Calculated properties

- HgCd₂SeTe₂ (space group No. 119): DFT-r2SCAN lowest Γ-point phonon frequency excluding acoustic modes (imaginary reported as negative) 24.12 cm⁻¹
- cubic LaH₃, +1% uniaxial strain along [110], other dimensions held: revPBE lowest Γ-point phonon frequency excluding acoustic modes (imaginary reported as negative) 226.3 cm⁻¹
- gold iodide AuI (space group No. 138): PBE+D3(BJ) lowest Γ-point phonon frequency excluding acoustic modes (imaginary reported as negative) 18.63 cm⁻¹
- tantalum aluminum nitride TaAlN (space group No. 129): PET-OMat-S (machine-learned potential) lowest Γ-point phonon frequency excluding acoustic modes (imaginary reported as negative) 72.75 cm⁻¹
- 2H-SiC (space group P63mc), -1% uniaxial strain along [0001]: WC lowest Γ-point phonon frequency excluding acoustic modes (imaginary reported as negative) 253.5 cm⁻¹
- tantalum niobium carbide TaNbC₂ (space group No. 164): DFT-r2SCAN lowest Γ-point phonon frequency excluding acoustic modes (imaginary reported as negative) 96.66 cm⁻¹
- lithium scandium sulfide LiScS₂ (space group No. 166), -3% biaxial strain in the (0001) plane, other dimensions held: DFT-r2SCAN lowest Γ-point phonon frequency excluding acoustic modes (imaginary reported as negative) 209.6 cm⁻¹
- rocksalt ZrN, -2.4% uniaxial strain along [110]: SevenNet-l3i5 (machine-learned potential) lowest Γ-point phonon frequency excluding acoustic modes (imaginary reported as negative) 452.4 cm⁻¹